compound; symmetry; theory; DOS within ~0.2 eV of EF [states/eV per atom]; average band velocity magnitude at EF [10⁵ m/s]
tetragonal CuCoTi2; P4/mmm; DFT-LDA; 1.308; 2.440